First-principles data

formula; space group; method; result
cubic Hf₃NbH₈; Pm3̄m, no. 221; the RPA on formation and cohesion (on r2SCAN's orbitals); "RPA cohesive energy 4.07 eV per atom; random-phase-approximation (RPA) formation energy -0.35 eV per atom"
TiBe12; I4/mmm; the RPA on formation and cohesion (on r2SCAN's orbitals); RPA cohesive energy 3.44 eV per atom
hexagonal Zr₃N; P6₃22, no. 182; the RPA on formation and cohesion (on r2SCAN's orbitals); RPA cohesive energy 6.62 eV per atom
Ni4GeAs; Pnma; the RPA on formation and cohesion (on r2SCAN's orbitals); RPA cohesive energy 4.17 eV per atom